DFT results

Within HSE06, O_i near the a-Al2O3/a-SiO2 interface (0.5 Å into amorphous Al2O3 from interface 2, bonded to 1 O + 1 Si at charge +1 and to 1 Al + 1 Si at charge -2) (remark: one site in one model; not converged with the cell's size; this method missed its lab check) is found to have a +1/0 trap level above the valence band edge of amorphous Al2O3 of 1.09 eV, a depth of the (+1/0) defect level below the conduction band edge of amorphous Al2O3 of 4.35 eV, a +1/0 trap level above the valence band edge of amorphous SiO2 of 1.57 eV and a depth of the (+1/0) defect level below the conduction band edge of amorphous SiO2 of 5.90 eV.